## bismuth indium telluride (Bi₃InTe₆) (space group Cmc2₁), (010) surface, film thickness 7.6 Å
revTPSS results
E_vac − E_VBM: 5.1 eV

## titanium niobium germanide (TiNb₂Ge₂) (space group P4/mbm)
LDA (VWN) results
density of states N(E) averaged over approximately EF ± 0.4 eV: 0.453 states/eV per atom

## Ca3NiAl3Si2 (space group P-62m), (10-10) surface, 5.9 Å film
HISS results
density of states N(E) averaged over approximately EF ± 0.2 eV: 0.691 states/eV per atom

## In₇As₂Sb₅ (space group P1), neutral Sb self-interstitial, calculated in a cell of 42 atoms
TM results
remark: doubtful: the moment doesn't fit the electron count, so bands are partly filled on this k-mesh
computed ε(lowest unoccupied) − ε(highest occupied): 0.000 eV